With r²SCAN + Boltzmann transport with a constant mean free path, we obtain for BLiPt3 (P-62m, no. 189) (crystal structure from r2SCAN) (remark: this method missed its lab check; the bands' parts of the mean Hall coefficient nearly cancel, so unequal scattering could change even its sign; so anisotropic that a polycrystal's value can lie far from the mean) a 295 K ordinary Hall coeff. (low field, B along a, − for electrons, + for holes) of 0.784 ×10⁻¹⁰ m³/C, a RH (ordinary, B → 0, B ∥ c, T = 295 K, negative if electron-like) of -2.55 ×10⁻¹⁰ m³/C and an ordinary RH at 295 K (low-field limit, directional average, negative if electron-like) of -0.328 ×10⁻¹⁰ m³/C. Calculations on L21 Ni2SnZr (crystal structure from r2SCAN) with PBEsol + Boltzmann transport with a constant mean free path (remark: the same calculation in r2SCAN missed its lab check) yield an ordinary RH (295 K, B → 0) of 3.19 ×10⁻¹⁰ m³/C.